Calculated properties

compound & case & theory & remark & reaction energy (from the separated reactants to the adsorbed products) [eV] \\
\hline
bare cubic TaN(100), distorted & reaction Hf(NMe2)4 → C8H23HfN4* + H* (by C-H scission, on the surface's metal atoms; Hf(NMe2)4 = tetrakis(dimethylamido)hafnium) at a full inhibitor layer of ethanol (bound by EtOH → C2H5O* + ½ H2; 7.8 per nm²), less one molecule per cell,, 1.54 nm² cell & r2SCAN+rVV10 & not checked against measurements; a product has no bond to the surface, and might desorb; its electronic state is in doubt; the ideal slab's distortion is peculiar to this cell & 0.54 \\